- OH-terminated hexagonal La2O3(0001) at a coverage of 10.0 OH nm⁻², reaction Ru(EtCp)2 → Ru(EtCp)* + EtCp* (Ru(EtCp)2 = bis(ethylcyclopentadienyl)ruthenium), lateral cell area: 1.20 nm²: r2SCAN+rVV10 (remark: crowded by its periodic images; the saddle covers only part of the step; the slab has a lower form; the surface has many forms, and lower ones may exist) Bader atomic charge of the La atom taking part in the reaction, at the transition state 2.18 e, Bader atomic charge of the O atom taking part in the reaction, at the transition state -1.32 e, Bader atomic charge of the Ru atom taking part in the reaction, at the transition state 0.72 e
- amorphous HfO2 with 6.7 OH per nm², reaction O-H* + LaCp3 → O-La(C5H5)2* + CpH (LaCp3 = tris(cyclopentadienyl)lanthanum) at a full inhibitor layer of (dimethylamino)trimethylsilane (bound by SiMe3(NMe2) + H* → SiC3H9* + C2H7N; 2.5 per nm²), less one molecule per cell,, 1.19 nm² cell: r2SCAN+rVV10 (remark: one patch of a glass that a learned potential made) Bader atomic charge of the La atom taking part in the reaction, at the transition state 1.94 e, Bader atomic charge of the C atom taking part in the reaction, at the transition state -0.26 e